Simulation summary

Q: What does rev-vdW-DF2 give for Ir(CH₂CHCH₂)₂(ads) on IrSi(011) (b < a < c setting) with outermost Si layer?
A: The shortest Ir–Si bond length between adsorbate and surface is 2.33 angstrom, the shortest adsorbate-surface Ir-Ir bond length is 2.78 angstrom, the shortest C–Si bond length between adsorbate and surface is 1.88 angstrom, the shortest C–Ir bond length between adsorbate and surface is 2.23 angstrom, the d_max(C-C) within the adsorbate is 1.53 angstrom and the largest Ir-C bond length inside the adsorbate is 2.23 angstrom.